{"formula": "TiCoCuZn", "sg": "F-43m", "xc": "DFT-r2SCAN", "occupation n_3d per Ti atom": 3.2, "band center ε_3d − EF of occupied Ti states [eV]": -2.03, "occupation n_3d per Co atom": 7.8, "band center ε_3d − EF of occupied Co states [eV]": -2.42, "occupation n_3d per Cu atom": 9.7, "band center ε_3d − EF of occupied Cu states [eV]": -3.69}